Calculated properties

Ca₄BiPO (I4mm) by r2SCAN → per-atom electron population of the occupied Bi(6s) states 1.8, VBM-referenced center of mass of the occupied Bi 6s partial DOS -9.96 eV, per-atom electron population of the occupied Bi(6p) states 5.0, VBM-referenced center of mass of the occupied Bi 6p partial DOS -1.36 eV, per-atom electron population of the occupied P(3p) states 5.0, VBM-referenced center of mass of the occupied P 3p partial DOS -1.50 eV
Zr₄AgZn (P4/mmm) by r2SCAN → shear modulus μ 43.1 GPa, Young's modulus 114 GPa, Poisson's ratio ν 0.32, density ρ 7.15 g cm⁻³, inverse volume compressibility 105 GPa, elastic anisotropy (universal index) 1.3
Pb₃SnBr₆Cl₂ (C2/m) by r²SCAN+rVV10 → m_h* (∥ b) 0.91 m0, hole effective mass at 31° from [101] 0.99 m0, hole effective mass at 12° from [101̄] 2.2 m0
LaZnGa₂ (Cmcm) by r2SCAN → heat of formation -0.5 eV per atom
Ag2Bi2S3Cl2 (P-1) by r²SCAN shifted to the HSE06 gap → calculated E_onset − E_g 0.16 eV, optical absorption edge at 10 μm⁻¹ (direct transitions only) 3.35 eV, direct optical absorption coefficient α at λ = 589 nm 0.00 per μm, ideal solar cell efficiency η (thickness L = 0.5 μm, direct absorption) 7.4 %
Ba4RhI2Cl (P2/m) by r²SCAN+rVV10 → R at λ = 450 nm 26 %, R at λ = 550 nm 24 %, R at λ = 633 nm 25 %, R at λ = 650 nm 25 %
BaAg₂Zn₃ (C2/m) by r2SCAN → perceptual lightness L* 86, a* (CIELAB colour) -1, CIE b* 6, chroma (C*_ab) 6
La₂Pd₃ZnGa₄ (P4̄m2) by r2SCAN → spectral width of the indefinite-permittivity range 0.00 eV, average interband ε₂ between 800 and 2500 nm 36